Simulation summary

H-covered Si(001)-2×1, strained by −3.0% in its plane, reaction H* + H* → H2(g) (recombinative desorption) at neighbouring atoms of two dimers in one row (Si-H and Si-H), 2.22 nm² cell; r2SCAN+rVV10; zero-point correction to the activation barrier: -0.10 eV; zero-point correction to the reaction energy (to the separated products): -0.16 eV
OH-terminated amorphous SiO2 (4.1 OH nm⁻²), O atom (in a molecule with no bond to the surface; bonded to H and C; accepting an H bond from O, donating an H bond to O) of intact adsorbed MeOH, θ = 0.69 nm⁻²; HSE06 ΔSCF on r2SCAN+rVV10 geometries (remark: not checked against measurements; one small patch, and a learned potential made the glass; the surface is metastable, as it has a lower form); core-level O 1s binding-energy shift (relative to O bonded to H and C in gaseous MeOH): -0.34 eV
amorphous 4:2:3 indium-gallium-zinc oxide, O atom (bonded to 3 In and 1 Zn; 3.38 Å from the defect) at an O vacancy holding two H (charge +2; as one H on metal and a hydroxyl; the missing O was bonded to 1 In, 1 Ga and 2 Zn; nearest metals Ga at 1.8 Å, Zn at 2.1 Å, In at 2.5 Å, Zn at 2.9 Å and Zn at 3.5 Å); r²SCAN (remark: such values missed their lab check; a learned potential made the glass); quadrupole coupling C_Q of ¹⁷O: 2.47 MHz; field-gradient asymmetry η: 0.66
amorphous InGaZnO4 surface with an OH density of 6.9 nm⁻², reaction O-H* + O-SiH2Cl* → (O)2SiH2* + HCl (later ligand exchange; following O-H* + SiH2Cl2 → O-SiH2Cl* + HCl; the grafted Si is bonded to one O of the surface), A = 1.16 nm² per surface cell; HSE06-D3(BJ)//r2SCAN+rVV10 (remark: r2SCAN+rVV10 missed its lab check on barriers; may be largely strain; one patch of a glass that a learned potential made); activation barrier: 0.64 eV; reverse barrier (from an intermediate): 0.74 eV; overall barrier (largest rise from any state to a later one, desorption included): 0.65 eV
RuAl (space group Pm-3m), vacancy-mediated migration of Ti, substituting for Al, as a complex with a vacant Al site; r²SCAN; Bader charge of Ti (at the transition state): 1.38 e; magnetic moment of Ti (at the transition state): 0.0 μB; relaxation volume (at the transition state): 2.0 Å³; shortest Ti-Ru distance (at the transition state): 2.34 Å
loss of one H atom from adsorbed HCO to the Al/Ni-terminated NiAl(110) surface, leaving CO* and H*; optB88-vdW//rev-vdW-DF2 (remark: the same calculation in rev-vdW-DF2 missed its lab check); activation barrier from the adsorbed reactant: 0.87 eV
reaction H2* → 2 H* on Ru(0001) precovered with 2.5 chd per nm², 1.59 nm² cell, chd: 1,3-cyclohexadiene; optB88-vdW//rev-vdW-DF2 (remark: the same calculation in rev-vdW-DF2 missed its lab check on clean surfaces' barriers); reverse activation barrier from the separately adsorbed products: 0.72 eV; energy of the transition state relative to the gas-phase reactant: -0.17 eV
Mo(NMe2)4 adsorbed on amorphous HfO2 with 6.7 OH per nm², intact molecule, surface coverage 0.84 nm^-2; r2SCAN+rVV10 (remark: a lower magnetic state wasn't used; one small patch, and a learned potential made the glass; at best metastable, as a reacted form is lower in r2SCAN+rVV10); deformation energy of the surface: 1.40 eV; deformation energy of the adsorbate: 2.14 eV; interaction energy of the deformed adsorbate and surface: -5.00 eV; nonlocal dispersion term of the adsorption energy: -1.04 eV